Simulation summary

At the DFT-r2SCAN level, Na2C2O4 [P21/c] shows an isochoric specific heat at 298 K of 0.983 J/(g K).
At the DFT-r2SCAN level, GdO$_{2}$ [C2/m] shows a rms displacement along one axis at 298 K (Gd) of 0.065 Å and a rms displacement along one axis at 298 K (O) of 0.080 Å.
At the HSE06 + spin-orbit coupling level, electron transport in Na$_{3}$AlAs$_{2}$ [Ibam] shows a highest power factor over relaxation time (with a coefficient of at least 100 microvolt per K, 300 K) of 1.6 ×10¹⁰ W/(m K² s), a highest power factor over relaxation time (with a coefficient of at least 100 microvolt per K, 600 K) of 16 ×10¹⁰ W/(m K² s) and a highest power factor over relaxation time (with a coefficient of at least 100 microvolt per K, 900 K) of 35 ×10¹⁰ W/(m K² s).
At the HSE06 + spin-orbit coupling level, electron transport in Ba$_{2}$Cu$_{2}$ZrS$_{5}$ [C2/m] shows a Seebeck coefficient at 600 K (doping 1e+18 per cm³) of -577 μV/K, a Seebeck coefficient at 600 K (doping 1e+19 per cm³) of -380 μV/K, a Seebeck coefficient at 600 K (doping 1e+20 per cm³) of -198 μV/K and a Seebeck coefficient at 600 K (doping 1e+21 per cm³) of -54 μV/K.
At the r2SCAN+rVV10 and r2SCAN level, Tl$_{4}$SiS$_{4}$ [Cc] shows a strongest Raman line of 69 cm-1, a strongest Raman line percent of area of 17, a strongest Raman line efficiency of 1300 ×10⁻⁹ per cm per sr, a total Raman efficiency of 7300 ×10⁻⁹ per cm per sr and a mean electronic permittivity of 7.24.
At the r2SCAN+rVV10 and r2SCAN level, RbCu$_{2}$TaTe$_{4}$ [Ama2] shows a largest longitudinal e of 0.12 C/m², a largest longitudinal d of 3.7 pC/N, a largest shear d of 9.3 pC/N, a size of hydrostatic d of 1.2 pC/N, a largest longitudinal g of 39.9 mV m/N and a largest thickness coupling k2 of 0.3 %.
According to r2SCAN + spin-orbit coupling, electrons in Bi3InTa4O16 [P1] has a Seebeck coefficient at 300 K (doping 1e+18 per cm³) of -637 μV/K, a Seebeck coefficient at 300 K (doping 1e+19 per cm³) of -439 μV/K, a Seebeck coefficient at 300 K (doping 1e+20 per cm³) of -244 μV/K and a Seebeck coefficient at 300 K (doping 1e+21 per cm³) of -74 μV/K.
At the DFT-r2SCAN level, FeB [Cmcm] shows a mean on site force constant (Fe) of 222 N/m and a mean on site force constant (B) of 228 N/m.
At the DFT-r2SCAN level, orthorhombic perovskite YScO$_{3}$ shows a mean linear thermal expansion (100 K) of 2.7 ppm/K, a mean linear thermal expansion (200 K) of 5.8 ppm/K, a mean linear thermal expansion (300 K) of 7.3 ppm/K, a mean linear thermal expansion (400 K) of 8.1 ppm/K, a mean linear thermal expansion (500 K) of 8.5 ppm/K and a mean linear thermal expansion (700 K) of 8.9 ppm/K.
According to DFT-HSE06, MgAlO(PO4) [P21/c] has an electronic permittivity of 2.35, a refractive index of 1.53, a birefringence of 0.024, a reflectance below the gap of 0.044 and an electronic polarisability of 7.36 Å³ per formula unit.
According to DFT-r2SCAN, Cu$_{2}$Mg(PO$_{4}$)$_{2}$ [P1] (at 600 kelvin) has a frequency below which heat is carried (50%) of 62 cm-1 and a frequency below which heat is carried (90%) of 202 cm-1.
According to r2SCAN+rVV10, K$_{2}$SiAs$_{2}$ [Ibam] has a rms displacement along one axis at 0 K (K) of 0.067 Å, a rms displacement along one axis at 0 K (Si) of 0.051 Å and a rms displacement along one axis at 0 K (As) of 0.048 Å.
At the r2SCAN+U+rVV10 level, CoTeO$_{4}$ [P2/m] (at 300 kelvin) shows a cubic forces at classical thermal displacements percent of harmonic of 13, a four phonon percent of heat carrying phonons scattering of 7 and a tunnelling percent of conductivity of 2.
At the DFT-r2SCAN level, the Mo 3d core level of tetragonal Mo$_{5}$Si$_{3}$ (reference: molybdenum, in space group 229) shows a binding energy from the Fermi level of 227.66 eV, a binding energy shift of -0.24 eV, an initial state part of the shift of -0.08 eV and a screening part of the shift of -0.16 eV.
According to DFT-HSE06, Tl$_{2}$Zr$_{3}$OF$_{12}$ [R$\bar{3}$m] has an electronic permittivity of 2.82, a refractive index of 1.68, a birefringence of 0.003, a reflectance below the gap of 0.064 and an electronic polarisability of 23.3 Å³ per formula unit.
At the r2SCAN + spin-orbit coupling level, electron transport in AgF [P6$_{3}$/mmc] (remark: The undoped crystal's own electrons and holes change the coefficient by 10 μV/K or more up to 10¹⁹ per cm³ at 300 K, up to 10¹⁹ at 600 K and up to 10²⁰ at 900 K, and the second set's often at heavier doping and lower temperature too. Those values hang on the gap, and on giving electrons and holes the same relaxation time. r2SCAN usually makes a gap too narrow. HSE06 gives these bands a gap of 1.43 eV) shows a Seebeck coefficient at 600 K (doping 1e+18 per cm³) of -102 μV/K, a Seebeck coefficient at 600 K (doping 1e+19 per cm³) of -112 μV/K and a Seebeck coefficient at 600 K (doping 1e+20 per cm³) of -103 μV/K.
At the DFT-r2SCAN level, spinel Co$_{2}$MnS$_{4}$ shows a net magnetic moment of 0.00 μB per atom.
According to HSE06 + spin-orbit coupling, AgZnInTe$_{3}$ [Cm] has a undoped conductivity over relaxation time (best conducting, 600 K) of 0.00071 ×10¹⁸ per Ω m s, a undoped conductivity over relaxation time (best conducting, 900 K) of 0.023 ×10¹⁸ per Ω m s, a undoped conductivity over relaxation time (second, 600 K) of 0.00050 ×10¹⁸ per Ω m s, a undoped conductivity over relaxation time (second, 900 K) of 0.016 ×10¹⁸ per Ω m s, a undoped conductivity over relaxation time (third, 600 K) of 0.00041 ×10¹⁸ per Ω m s and a undoped conductivity over relaxation time (third, 900 K) of 0.013 ×10¹⁸ per Ω m s.
According to DFT-r2SCAN, Cu2CdSiS4 [Pmn21] has a static dielectric constant of 9.2.
According to HSE06 + spin-orbit coupling, holes in AgAlGeO4 [I-4] has a Seebeck coefficient at 900 K (doping 1e+18 per cm³) of 843 μV/K, a Seebeck coefficient at 900 K (doping 1e+19 per cm³) of 645 μV/K, a Seebeck coefficient at 900 K (doping 1e+20 per cm³) of 446 μV/K and a Seebeck coefficient at 900 K (doping 1e+21 per cm³) of 245 μV/K.
According to r2SCAN+rVV10, BaSr$_{2}$S$_{3}$ [P$\bar{3}$m1] has an energy above hull of 12 meV/atom, a cohesive energy of 5.02 eV/atom and a density of 3.91 g/cm³.
According to DFT-r2SCAN, columbite-type MgV2O6 [Pbcn] (at 600 K) has a frequency below which heat is carried in 100 nm grains (50%) of 99 cm-1 and a frequency below which heat is carried in 100 nm grains (90%) of 349 cm-1.
According to DFT-HSE06, CaSc$_{2}$ZrO$_{6}$ [R3] has an electronic permittivity of 3.89, a refractive index of 1.97, a birefringence of 0.059, a reflectance below the gap of 0.107 and an electronic polarisability of 14.6 Å³ per formula unit.
According to r2SCAN + spin-orbit coupling, holes in vysotskite (PdS) [P42/m] (remark: The undoped crystal's own electrons and holes change the coefficient by 10 μV/K or more up to 10¹⁹ per cm³ at 300 K, up to 10²⁰ at 600 K and up to 10²¹ at 900 K, and the second set's often at heavier doping and lower temperature too. Those values, of which some even have their sign reversed, hang on the gap, and on giving electrons and holes the same relaxation time. r2SCAN usually makes a gap too narrow. HSE06 gives these bands a gap of 0.87 eV) has a Seebeck coefficient at 600 K (doping 1e+18 per cm³) of -102 μV/K, a Seebeck coefficient at 600 K (doping 1e+19 per cm³) of -74 μV/K, a Seebeck coefficient at 600 K (doping 1e+20 per cm³) of 206 μV/K and a Seebeck coefficient at 600 K (doping 1e+21 per cm³) of 190 μV/K.
At the DFT-r2SCAN level, AgGeTeO$_{6}$ [C2/c] (at 600 kelvin) shows a frequency below which heat is carried (50%) of 65 cm-1 and a frequency below which heat is carried (90%) of 198 cm-1.
At the r2SCAN+rVV10 level, CsYbCl$_{3}$ [Pm$\bar{3}$m] shows a nearest neighbours (Yb–Cl) of 2.68 Å and a nearest neighbours (Cs–Cl) of 3.79 Å.
According to DFT-r2SCAN, LiPr$_{2}$(CN$_{2}$)$_{2}$F$_{3}$ [C2/c] has a rms displacement at 298 K (F, a) of 0.099 Å, a rms displacement at 298 K (F, b) of 0.097 Å and a rms displacement at 298 K (F, c) of 0.101 Å.
According to r2SCAN+rVV10, HgCdSe$_{2}$ [P3m1] has a nearest neighbours (Cd–Se) of 2.64 Å and a nearest neighbours (Hg–Se) of 2.66 Å.
At the DFT-r2SCAN level, AgAlSiO$_{4}$ [I$\bar{4}$] shows an electronic permittivity of 2.83, an ionic permittivity of 3.29, a refractive index of 1.68, a birefringence of 0.004, a reflectance below the gap of 0.065 and an electronic polarisability of 8.59 Å³ per formula unit.
According to DFT-r2SCAN, Ti$_{2}$Ni$_{2}$SnSb [I$\bar{4}$2d] has a highest phonon frequency of 263 cm-1, a mean phonon frequency of 185 cm-1, a Debye temperature of the mean phonon frequency of 355 K, a widest phonon gap of 26 cm-1, a zero point energy of 34.4 meV/atom and an isochoric specific heat at 298 K of 0.307 J/(g K).
At the DFT-r2SCAN level, Na$_{2}$TeO$_{4}$ [Pbcn] shows a vibrational free energy (50 K) of 65 meV/atom, a vibrational free energy (100 K) of 63 meV/atom, a vibrational free energy (200 K) of 53 meV/atom, a vibrational free energy (298 K) of 36 meV/atom, a vibrational free energy (600 K) of -54 meV/atom and a vibrational free energy (1000 K) of -229 meV/atom.
At the r2SCAN+rVV10 level, Ba$_{2}$InSbO [P2$_{1}$/m] shows a highest phonon frequency of 432 cm-1, a highest longitudinal phonon frequency at gamma of 432 cm-1, a mean phonon frequency of 136 cm-1, a Debye temperature of the mean phonon frequency of 260 K, a widest phonon gap of 81 cm-1 and a zero point energy of 25.2 meV/atom.